Task: estimate the DFT (r2SCAN) result for a phosphorus-on-carbon substitution (PC) (site 2 of 2) in Si4C3Ge (Pmm2, orthorhombic) (1 in 12).
Answer: length of lattice vector a 3.186 Å, b-axis lattice constant 6.872 Å, cell parameter along the c axis 4.665 Å, avg. dopant–NN distance (4 neighbors) 2.240 Å and atomic volume change ΔΩ/Ω0 3.400 %

Task: estimate the AM05 result for HfRhAs (Pnma, orthorhombic).
Answer: density of states within about 0.4 eV of the Fermi energy 0.265 states/eV per atom

Q: What does BEEF-vdW give for a Ru3CoNi2(010) slab (Cm, monoclinic) (7.8 Å film) (remark: doubtful: it includes the strain energy of another functional's geometry)?
A: The γ_surf is 2.6 J/m2.

Q: What does vdW-DF3-opt2 give for a phosphorus-on-gallium substitution (PGa) in hexagonal InGaO3 (1 in 6)?
A: The substitution energy E_sub is 2.6 eV.